Simulation summary

RPBE molecular dynamics run on β-phase Si₃N₄(0001), clean and reconstructed, one impact of a neutral 5 eV H atom, incident along the normal, on a line that passes 1.78 Å from N 0.8 Å below the top and 0.46 Å from Si 1.9 Å below the top, slab at 0 K (remark: not checked against measurements; one trajectory, not a mean) finished: kinetic energy of the reflected H = 4.56 eV, share of its energy that the reflected H keeps = 91.1 %